| compound | symmetry | functional | result |
|---|---|---|---|
| CsNaMn2Br6 | C2/c | r2SCAN+U+rVV10 | formation energy relative to the convex hull 74 meV per atom; mass density 3.64 g/cm^3 |
| Ca3SeF3 | R-3 | DFT-r2SCAN | calcium electric field gradient (Vzz) 1.62 ×10²¹ V/m²; EFG asymmetry parameter η at the Ca site 0.37; magnitude of CQ(Ca) 1.60 MHz; Ca NQR frequency ν_NQR (highest line) 0.338 MHz; selenium electric field gradient (Vzz) 2.91 ×10²¹ V/m²; EFG asymmetry parameter η at the Se site 0.00 |
| TlPuBr5 | C2/c | r2SCAN+rVV10 | me* (DOS) 10 m_0; effective density of states for electrons at T = 300 K 8.3e+20 cm⁻³; separation between the lowest conduction band and the next one of the same spin 0.00 eV; separation between the spin-up and spin-down conduction band minima 1.21 eV; effective hole mass 2.2 m_0; valence-band density-of-states effective mass 1.4 m_0 |
| F6 Mg1 Rb1 Rh1 | Imma, orthorhombic | DFT-HSE06 | calculated electronic band gap 3.74 eV |
| Au4 Pd3 Sc2 | C2/m, monoclinic | DFT-r2SCAN | lightness (L*) 75; a* 0.00; b* -1; C*ab 1 |
| Ir1 Mg2 | I4/mmm, tetragonal | DFT-r2SCAN | elastic tensor component C11 179 GPa; elastic tensor component C12 84.9 GPa; elastic tensor component C13 67.4 GPa; elastic tensor component C33 72.7 GPa; elastic tensor component C44 82.3 GPa; elastic tensor component C66 95.7 GPa |
| N2 S1 Sn1 Zr4 | P-6m2, hexagonal | DFT-r2SCAN | R(450 nm) 53 %; R(550 nm) 55 %; R(633 nm) 55 %; R(650 nm) 56 % |
| Ca2Ir4AlSi3 | P-4m2 | DFT-r2SCAN | orbital-resolved DOS at EF for Ca 3d (eV⁻¹ per Ca atom) 0.28; orbital-resolved DOS at EF for Ir 5d (eV⁻¹ per Ir atom) 0.31; orbital-resolved DOS at EF for Al 3p (eV⁻¹ per Al atom) 0.32; orbital-resolved DOS at EF for Si 3p (eV⁻¹ per Si atom) 0.28 |
| Rb5Np2O8(O2)2 | C2/m | DFT-r2SCAN | magnetization 0.031 T; spin polarization ratio at the Fermi level -92 % |
| Co1 Hf1 Ni1 Sc1 | F-43m, cubic | DFT-r2SCAN | Co-projected spin moment magnitude from a calculation with spin-orbit coupling 1.41 μB; Ni-projected spin moment magnitude from a calculation with spin-orbit coupling 0.53 μB |
| Ca1 H7 Na5 | Cmcm, orthorhombic | DFT-r2SCAN | formation enthalpy -0.35 eV per atom |
| Ca2 F1 N1 | I41/amd, tetragonal | r2SCAN shifted to the HSE06 gap | threshold energy for direct absorption of 1 per micrometer 3.20 eV; calculated absorption onset relative to the band gap 0.39 eV; threshold energy for direct absorption of 10 per micrometer 3.50 eV; direct optical absorption coefficient α at λ = 589 nm 0.00 per μm; ideal solar cell efficiency η (thickness L = 0.5 μm, direct absorption) 2.4 % |